* CsRbF2 [R-3m]: PBE+D3 calculated band gap Eg 5.4 eV